Simulation summary

- HCOOH adsorbed on Mo(110) precovered with 8.0 Cl per nm², 1.12 nm² cell: rev-vdW-DF2 shortest O-Mo distance (adsorbate O, surface Mo) 2.09 angstrom, shortest C-Mo distance (adsorbate C, surface Mo) 2.31 angstrom, maximum O-C bond length within the adsorbate 1.47 angstrom, d(C–H) in the adsorbate 1.10 angstrom, d(O–H) in the adsorbate 0.99 angstrom